Simulation summary

r²SCAN+D3(BJ) run on Sr₂Cu₃O₅ (Cmmm, orthorhombic), (100) facet, 3.9 Å thick layer finished: surface energy = 1.29 J/m2